Simulation summary

Task: estimate the band alignment in G0W0 (on r2SCAN's bands) result for ordered Hf0.75Zr0.25O2(1 1 -2) surface (space group #2).
Answer: G0W0 ionization potential of the most stable surface 8.35 eV and G0W0 electron affinity of the most stable surface 2.34 eV

Q: What does band alignment in G0W0 (on r2SCAN's bands) give for Ba4Ti11O26(1 1 0) surface (space group #1) (remark: a learned potential puts a cut that couldn't be used 0.21 J/m² lower)?
A: The G0W0 ionization potential of the most stable surface is 7.90 eV and the EA (G0W0) is 3.40 eV.